DFT results

- BaPbScTiO6 (No. 216): r2SCAN density 6.649 g/cc, average nearest-neighbor distance 2.155 Å, cell length a 8.107 Å, average Pb-site bond length (12 nearest neighbors) 2.867 Å
- Cu4ZrSnSe6 (No. 8): r2SCAN density 5.584 g/cc, average nearest-neighbor distance 2.435 Å, cell length a 7.022 Å, lattice constant b 11.95 Å, lattice constant c 6.995 Å, lattice angle β of the conventional cell 108.0 degrees
- Hf4Pd2AgAu5 (No. 107), I4mm order with 10% unlike pairs: r2SCAN density 15.66 g/cc, average nearest-neighbor distance 2.837 Å, cell length a 4.967 Å, lattice constant c 17.36 Å
- 2H-cadmium diiodide: r2SCAN+rVV10 density 5.625 g/cc, average nearest-neighbor distance 3.000 Å, cell length a 4.254 Å, lattice constant c 6.900 Å, average Cd-site bond length (6 nearest neighbors) 3.000 Å [expt.: density = 5.67 g/cm³ (α (C6)), a = 4.24, c = 6.855 Å]